DFT results

cubic In$_{3}$S$_{4}$ (Fd-3m) | DFT-r2SCAN | average net Bader charge per In atom: 1.30 e | average net Bader charge per S atom: -0.98 e